Computed values

ZrO2 in the antipolar Pbca structure, dual-substituted on the cation sublattice with 6.25% Y and 6.25% Nb, epitaxial constraint: polar phase (001), biaxial strain +2%, orientation of lowest energy for this phase, 1 SQS, Zr28Y2Nb2O64 / PBEsol (remark: not checked against measurements) / relative energy with respect to the ferroelectric Pca2_1 film: -14.1 meV per formula unit
adsorbate-free Pt (111) facet, C atom (bonded to 3 H and O) of intact adsorbed MeOH, adsorption density 0.94 nm⁻² / RPBE ΔSCF on r2SCAN+rVV10 geometries / C 1s BE (vs. EF, one-point calibration to experiment): 285.73 eV
Ir(111) (clean surface), ordered monolayer of the phosphonic acid C11H25O3P (R-PO(OH)2 → RPO3H* + ½ H2, R = undecyl), 2-molecule cell, 4.49 molecules/nm² / rev-vdW-DF2 (remark: not checked against measurements) / φ (uncoated substrate): 5.78 eV
AlSb (F-43m) with C replacing 3.12% of the Sb atoms (5.4×10²⁰ cm⁻³), periodically repeated neutral impurity, at the pure host's r2SCAN+rVV10 lattice constants, SOC not included / LAK on r2SCAN geometries (remark: not checked against measurements) / doped-to-undoped band velocity ratio at the Fermi surface, corrected for supercell band folding: 0.98 / unfolded spectral weight at the Fermi wave vector kF: 86 % / relative C weight in the band's Fermi-surface states: 0.5 % / projected weight of the undoped band on the atom to be replaced, at the Fermi surface: 2.7 %
amorphous In-Ga-O with In:Ga = 1:2, O atom (bonded to 3 Ga at 1.86 to 2.00 Å), defect-free quenched configuration #5 / HSE06 on r2SCAN geometries (remark: such values missed their lab check; a learned potential made the glass) / NQCC C_Q for ¹⁷O: 4.23 MHz
4H-SiC [P6_3mc], Si–N defect pair (Si_C–N_i), polytype 4H, defect charge +1, local symmetry C1 / PBEsol at r2SCAN's lattice / average distance between the defect N atom and 3 neighboring Si atoms: 1.714 Å
zinc-blende GaAs [F-43m], Ga on As's site next to a vacancy of As, charge 0, spin 1/2, about C1 symmetry, nucleus: Ga with 3 As at 2.43 to 2.51 Å and 1 Ga at 2.48 Å, 2.48 Å from the atom with the most spin / PBEsol on HSE06 geometries (remark: the isotropic part lacks core polarization) / Fermi contact term for ⁶⁹Ga: 404 MHz / dipolar hyperfine coupling T(⁶⁹Ga) (A∥ = A_iso + 2T): 30.8 MHz
amorphous InGaZnO4 with 6.9 OH per nm², band of the wag of SiH2 bonded to N and O (one mode per cell) at the reacting site before the step O-H* + O-SiH2(NHtBu)* → (O)2SiH2* + tBuNH2 (earlier: SiH2(NHtBu)2 binds at O-H and loses NHtBu as tBuNH2), 1.2 nm² cell / r2SCAN+rVV10 (remark: not checked against measurements; one small patch, and a learned potential made the glass) / IIR per cell (E ⊥ surface): 1.6 km/mol
reaction Sc(Me-amd)(Cp)* → Sc(Me-amd)* + (Cp)* on Sc/Si-terminated ScSi(010) (axes c < a < b), Me-amd: N,N'-dimethylacetamidinate / harmonic transition-state theory on RPBE//rev-vdW-DF2 / log10 kf(200 °C) in s⁻¹: -3.4 / log10 kf(300 °C) in s⁻¹: -0.5 / log10 kf(400 °C) in s⁻¹: 1.5 / log10 kb (s⁻¹ per site, unit coverages) at 300 °C: 8.3
tetragonal (P42/nmc) HfO2 with Gd on 12.5% of the cation sites, Si on 6.25% of the cation sites and compensating vacancies on 3.12% of the O sites, stress-free, one quasi-random Hf26Gd4Si2O62 cell / HSE06 on r2SCAN+rVV10 geometries (remark: not checked against measurements; the tetragonal cell is distorted, and is tetragonal only on average; 4f levels left out) / calculated bandgap (counting any defect levels): 5.97 eV
amorphous In-Zn-O with In:Zn = 1:1, O atom (bonded to 3 In and 1 Zn; 2.58 Å from the defect) at an O vacancy (charge +2; the missing O was bonded to 2 In and 2 Zn; nearest metals Zn at 2.1 Å, In at 2.3 Å, Zn at 2.5 Å, In at 3.0 Å and In at 3.6 Å) / LAK on r2SCAN geometries (remark: such values missed their lab check; a learned potential made the glass; includes a lasting rearrangement of the glass) / NQCC C_Q for ¹⁷O: 1.32 MHz
α-cristobalite SiO2(101) with 4.9 single silanols per nm², gain peak (mostly the O-H stretch of weakly hydrogen-bonded OH bonded to Si) in the infrared difference spectrum (after less before, reacting groups only, field normal to the surface, 20 cm-1 line width) of the step O-SiMe3* + Al2Me6 → O-Al2Me5* + SiMe4 (earlier: SiMe3(NMe2) binds at O-H and loses NMe2 as HNMe2), 1.6 nm² cell / r2SCAN+rVV10 (remark: not checked against measurements; the product may have lower forms) / gain in integrated IR intensity per cell, taken as that of one line of matching height: 140 km/mol
sapphire (Al2O3), C–La defect pair (C_O–La_Al), charge +1, spin 1/2, about C1 symmetry, nucleus: Al with 6 O at 1.83 to 2.03 Å, 2.53 Å from the atom with the most spin / PBEsol on HSE06 geometries (remark: this charge is never the stable one) / integrated spin magnetization in the atom's Voronoi volume: 0.006 electrons
TiBr4 adsorbed on Si-terminated C54-TiSi2(111) precovered with 5.9 I per nm², 1.36 nm² cell / RPBE//rev-vdW-DF2 (remark: the same calculation in rev-vdW-DF2 missed its lab check on clean surfaces; the layer has a lower arrangement that the search missed) / surface binding energy of the adsorbate, Eb (negative if bound): 0.51 eV
gas-phase dissociation SbCl2(OSiMe3) → SbCl2 + OSiMe3 / r2SCAN-D4//ωB97X-D3(BJ) (remark: not checked against measurements) / bond strength (BDE, 0 K): 3.68 eV
monoclinic ZrO2 [P21/c], Al on Zr's site next to C on O's site, charge +2, spin 1/2, on the O site with 3 Zr at a mean 2.09 Å, about C1 symmetry, nucleus: Zr with 6 O at 2.02 to 2.29 Å and 1 C at 2.63 Å, 2.63 Å from the atom with the most spin / DD-PBE0 on HSE06 geometries (remark: the isotropic part is numerically unsure by about 3 MHz; the isotropic part lacks core polarization) / isotropic hyperfine parameter a for zirconium-91: 9.65 MHz